First-principles data

Zn5MgS6 in P3m1, no. 156 / WC / mean electron effective mass: 0.17 m_e
Al2Cu4Ni in R-3m, no. 166 / r2SCAN+rVV10 / volume: 12.1 Å³/atom
HgZnSSe in P3m1, no. 156, on the lattice of CdHgSSe / PBEsol (remark: without LO-TO splitting) / highest zone-center phonon frequency: 241 cm-1
Au2Sr in P6/mmm, no. 191, on the lattice of BaAu2 / PBEsol / theoretical band gap: 0.00 eV
RbRuO3 in P21/c / PBEsol (remark: not the ground state) / volume: 20.9 Å³/atom
Pd3Ni in Cmmm, no. 65, on the lattice of PtPd3 / PBEsol / bulk modulus: 141 GPa
C3H12AlN in R3m / r2SCAN (remark: doubtful) / hole mass (harmonic mean over directions): 3.638 m_e
NiCoCr4B4 in Pmmm, no. 47, -1% biaxial strain in the (100) plane / OFR2 / density of states within about 0.2 eV of the Fermi level: 0.673 states/eV per atom